DFT results

Task: estimate the SCAN result for NiGaSb [R-3m] (remark: doubtful: it includes the strain energy of another functional's geometry).
Answer: formation energy -0.24 eV per atom